DFT results

r²SCAN run on rutile MgF2 (101), F-terminated, with Mg beneath, from the bulk band edges finished: conduction band minimum below the vacuum level = 1.32 eV
HSE run on wurtzite GaN in P63mc, Al on Ga's site next to interstitial Ga (remark: Al_Ga–Ga_i(+3) has rearranged away from the named sites) finished: M_tot (q = +3) = 0 μ_B
r²SCAN run on low quartz (SiO2), Zr_Si finished: acceptor level (−/0) above Ev = 6.55 eV
HSE run on monoclinic Ga2O3, O_i finished: donor level (0/+) above Ev = 1.45 eV, donor level (0/+) below Ec = 2.73 eV, transition level (2−/0) above Ev = 3.29 eV, transition level (2−/0) below Ec = 0.89 eV
r²SCAN run on SnBaO2 (100) in No. 14, Sn-terminated, with O beneath, from the bulk band edges finished: VBM depth below vacuum = 4.27 eV
r²SCAN+rVV10 with HSE06 band edges run on CsSbPo2 in P21/c, interstitial H, in the growth that favours it most finished: ΔEf(q = +1) with the Fermi energy at the VBM = 0.99 eV, ΔEf(q = -1) with the Fermi energy at the VBM = 1.92 eV
r²SCAN+rVV10 run on Bi2Tl (10-11) in No. 191, Bi-terminated, with Tl beneath finished: surface formation energy = 0.45 J/m2
r²SCAN with HSE06 band edges run on Cd3BeS4 in P-43m, interstitial S finished: double donor level (+/2+) above Ev = 0.31 eV, double donor level (+/2+) below Ec = 2.44 eV, donor level (0/+) above Ev = 0.69 eV, donor level (0/+) below Ec = 2.07 eV, transition level (2−/0) above Ev = 2.07 eV, transition level (2−/0) below Ec = 0.68 eV
PBE0 run on MgO in Fm-3m, F on O's site next to Na on Mg's site finished: pair binding energy (isolated defects minus complex) for (F_O-Na_Mg)⁰ formed from F_O⁺ + Na_Mg⁻ = 0.78 eV
DD-RSH-CAM run on Al3GaO6 in No. 2, Mg_Ga (remark: further charges may be stable) finished: ZPL (e⁻ capture at q = 0) = 5.25 eV, lattice reorganization energy λ (e⁻ capture, initial q = 0) = 1.65 eV, avg. phonon energy (e⁻ capture at q = 0) = 72 meV, HR factor S, lower limit (e⁻ capture, charge state 0) = 22.8, classical ΔEb for nonradiative electron capture at charge 0 = 1.96 eV, luminescence band maximum for radiative capture of an electron by the defect with charge 0 = 3.60 eV
HSE run on monoclinic ZrO2 in No. 14, Ca_Zr–Cl_O complex (remark: the host may rearrange around Ca_Zr–Cl_O(+2); a lower state of Ca_Zr–Cl_O(+2) may be missing) finished: M_tot (q = +2) = 1 μ_B
HSE run on Na3VF6 in P21/c, (001) surface, ending in Na over F, from the bulk band edges finished: conduction band minimum below the vacuum level = 1.81 eV